Li2NbBiO6 [R-3], (11-20) surface, 7.8 Å film by HSE06@PBE → conduction band minimum below the vacuum level 5.8 eV